We ran DFT-r2SCAN on SnCa2S3 (P-3m1, trigonal) and found that its electron density of states mass is 0.54 m_e, its effective density of conduction states at 300 K is 1e+19 per cm³, its distance to the next conduction band is 0.37 eV, its hole mass is 0.56 m_e, its hole density of states mass is 0.55 m_e and its effective density of valence states at 300 K is 1e+19 per cm³. We ran r2SCAN+rVV10 shifted to the HSE06 gap on AuSbSe (C2/c, monoclinic) and found that its refractive index at 589 nm (perpendicular to the ab plane) is 4.49, its refractive index at 589 nm (along a) is 4.38 and its refractive index at 589 nm (along b) is 4.49. We ran DFT-r2SCAN on Zn6Au5Pt (Immm, orthorhombic) (remark: metallic, and in good metals electrons carry most of the heat) and found that its bulk over shear modulus is 7.18, its longitudinal sound speed is 3.43 km/s, its transverse sound speed is 1.17 km/s, its mean sound speed is 1.34 km/s, its Debye temperature is 160 K and its minimum lattice thermal conductivity is 0.52 W/(m K). We ran r2SCAN+U shifted to the HSE06 gap on ZnCo(HPO3)2·5H2O (P-1, triclinic) and found that its onset of direct absorption at 1 per μm is 6.28 eV, its calculated onset above band gap is 1.23 eV, its onset of direct absorption at 10 per μm is 7.75 eV, its direct absorption at 589 nm is 0.00 per μm and its efficiency of an ideal solar cell 0.5 μm thick by direct absorption is 0.0 %.